DFT results

Hg₃RbNa₂BiAs (space group P3m1)
functional: PET-MAD-S 1.6 (machine-learned potential)
remark: without LO-TO splitting
highest Γ-point phonon frequency: 176 cm^-1

TiTaWCo (space group F-43m)
functional: MACE-MPA-0 (machine-learned potential)
remark: without LO-TO splitting
highest Γ-point phonon frequency: 214 cm^-1

BaMoSe₄ (space group I4₁/a)
functional: PET-MAD-S 1.6 (machine-learned potential)
remark: without LO-TO splitting
highest Γ-point phonon frequency: 360 cm^-1

Po₂As₂Se (space group R-3m)
functional: PET-MAD-S 1.6+D3(BJ) (machine-learned potential)
remark: without LO-TO splitting
highest Γ-point phonon frequency: 181 cm^-1

Pb4SSe3 (space group C2/m)
functional: MACE-MPA-0 (machine-learned potential)
remark: without LO-TO splitting
highest Γ-point phonon frequency: 173 cm^-1

CrMn₂Cu (space group Fm-3m)
functional: PET-OMat-S (machine-learned potential)
remark: without LO-TO splitting
highest Γ-point phonon frequency: 237 cm^-1

Nb₂Co₂In (space group P4/mbm)
functional: GAM
remark: without LO-TO splitting
highest Γ-point phonon frequency: 291 cm^-1

TiPtSi (space group P6₃mc)
functional: PBEsol
remark: without LO-TO splitting
highest Γ-point phonon frequency: 345 cm^-1